Calculated properties

At the GGA-PBEsol level, the scandium silver indium oxide ScAg2InO4 in P-3m1 (remark: without LO-TO splitting) shows a highest-frequency Γ mode without LO–TO splitting of 658 cm-1.
According to MACE-MPA-0 (machine-learned potential), the La-Ni-Sn compound La3NiSn in P63/mmc (remark: without LO-TO splitting) has a highest-frequency Γ mode without LO–TO splitting of 139 cm-1.
At the GGA-PBEsol level, the potassium iridium sulfide KIrS2 in R3m (remark: without LO-TO splitting) shows a highest-frequency Γ mode without LO–TO splitting of 344 cm-1.
At the GGA-PBEsol level, the Mg-Pt-Cu compound Mg4Pt5Cu in P4/mmm (remark: without LO-TO splitting) shows a highest-frequency Γ mode without LO–TO splitting of 324 cm-1.
At the PET-OMat-S (machine-learned potential) level, the Pt-Ga compound Pt8Ga in I4/mmm (remark: without LO-TO splitting) shows a highest-frequency Γ mode without LO–TO splitting of 168 cm-1.
According to PET-OMat-S (machine-learned potential), the Ta-Cu-Zn compound TaCuZn2 in P4mm (remark: without LO-TO splitting) has a highest-frequency Γ mode without LO–TO splitting of 203 cm-1.
According to PET-OMAD-S (machine-learned potential), the titanium copper antimonide TiCuSb in I4/mmm (remark: without LO-TO splitting) has a highest-frequency Γ mode without LO–TO splitting of 265 cm-1.
At the MACE-MPA-0 (machine-learned potential) level, Ca2Cu3Zn in P63/mmc (remark: without LO-TO splitting) shows a highest-frequency Γ mode without LO–TO splitting of 190 cm-1.
According to PET-MAD-S 1.6 (machine-learned potential), the Hf-Au-Zn compound HfAuZn4 in P6/mmm (remark: without LO-TO splitting) has a highest-frequency Γ mode without LO–TO splitting of 228 cm-1.
At the GGA-PBEsol level, Hf4CN3 in P4/mmm (remark: without LO-TO splitting) shows a highest-frequency Γ mode without LO–TO splitting of 591 cm-1.
At the PET-MAD-S 1.6 (machine-learned potential) level, the Sc-Ru-Zn compound Sc2RuZn2 in I4/mmm (remark: doubtful: it relaxed to a cell whose proportions differ from the given one's by over 8%; without LO-TO splitting) shows a highest-frequency Γ mode without LO–TO splitting of 301 cm-1.
At the PET-MAD-S 1.6 (machine-learned potential) level, the Sr-Ta-Ir compound SrTaIr in P4/nmm (remark: without LO-TO splitting) shows a highest-frequency Γ mode without LO–TO splitting of 202 cm-1.